Crystal & Symmetry & Case & Functional & Remark & Result \\
\hline
LaAu2In(10-10) surface & P6_3/mmc & 12.5 Å film & DFT-HSE06 & - & work function φ 3.44 eV \\
YScN2(110) surface & I4_1/amd & 13.3 Å film & DFT (LDA) & - & ionization potential 3.45 eV \\
Ga6AlPAs6 & R3m & - & DFT-HSE06 & - & calculated widest gap in the density of states around EF 1.622 eV; calculated HOMO-LUMO gap 1.622 eV \\
Ta2Nb2CN & P3m1 & (11-20) surface, 6.2 Å film & DFT-r2SCAN & - & surface energy γ 3.19 J/m^2 \\
ScTa2Al4 & I4/mmm & Hf substituting for Ta, 1 in 8 & DFT-r2SCAN & - & substitutional energy 0.19 eV \\
ScRuNiSi2 & I-4m2 & - & DFT-HSE06 & doubtful: it includes the strain energy of another functional's geometry & E_f -0.91 eV/atom \\
TeAsCl & P6_3mc & - & PET-OMat-S+D3(BJ) (machine-learned potential) & - & lowest ω_opt(Γ) (< 0 if imaginary) 25.82 1/cm \\
Mg2AgGaS4 & Fmm2 & - & mTASK & - & threshold energy for strong absorption (10 per micrometer) 4.560 eV; reflectance R at λ = 589 nm 11.52 %; index of refraction at 589 nm 2.027; extinction coefficient κ (λ = 589 nm) 0.000; index of refraction at 193 nm 2.220; extinction coefficient κ (λ = 193 nm) 0.661 \\